* tetragonal Mn5Fe2Ni3 (P4/mmm, No. 123): DFT (PBEsol) formation energy 0.09 eV/atom
* monoclinic In3Al2Ga2P2As5 (Cm, No. 8): r²SCAN+D3(BJ)-ATM formation energy -0.46 eV/atom
* GeBiSbSe4 (Pm): r²SCAN+rVV10 formation energy -0.28 eV/atom
* cubic Ti3Mo5 (Im-3m, No. 229): PET-OMAD-S (machine-learned potential) formation energy -0.09 eV/atom
* trigonal La2PdAl6 (P-3m1, No. 164): DFT-LDA (remark: doubtful: it includes the strain energy of another functional's geometry) formation energy -0.53 eV/atom
* modified-fluorite RuO2: MACE-MPA-0 (machine-learned potential) formation energy -1.06 eV/atom [experimental value: RuO2 (tetragonal, P42/mnm): formation enthalpy = -305 kJ/mol (298 K)]
* monoclinic Ti6Si3N2 (C2/m, No. 12): PET-MAD-S 1.6 (machine-learned potential) formation energy -0.98 eV/atom
* cubic Sn4GeC3 (P-43m, No. 215): r2SCAN meta-GGA formation energy 0.76 eV/atom
* cubic Hf3Si (Pm-3m, No. 221): GAM (remark: doubtful: it includes the strain energy of another functional's geometry) formation energy -0.33 eV/atom
* hexagonal CaVB4 (P6/mmm, No. 191): r²SCAN+rVV10 (remark: doubtful: it includes the strain energy of another functional's geometry) formation energy -0.53 eV/atom
* orthorhombic Sc7Co2Se2 (Imm2, No. 44): DFT-LDA (remark: doubtful: it includes the strain energy of another functional's geometry) formation energy -0.83 eV/atom
* tetragonal Ba4Mg5Y (P4/mmm, No. 123): PET-OMat-S (machine-learned potential) formation energy -0.03 eV/atom
* monoclinic ordered W0.5Mo0.5O3 (Pm, No. 6): r²SCAN+rVV10 formation energy -2.19 eV/atom
* monoclinic K5H3F2 (C2/m, No. 12): DFT (PBEsol) formation energy -1.22 eV/atom
* In4BiP3 (Imma): BLYP (remark: doubtful: it includes the strain energy of another functional's geometry) formation energy -0.09 eV/atom
* tetragonal YZr4Ru5 (P4/mmm, No. 123): r2SCAN meta-GGA formation energy -0.67 eV/atom